{"compound": "isolated Mg adatom on Ni(100)", "method": "RPBE", "distance to the nearest Ni atom (at its lowest site) [Å]": 2.59, "height above the clean surface's outermost atom (at its lowest site) [Å]": 1.88, "Bader charge (at its lowest site) [e]": 1.16, "magnitude of its Hirshfeld spin moment (at its lowest site) [μB]": 0.04}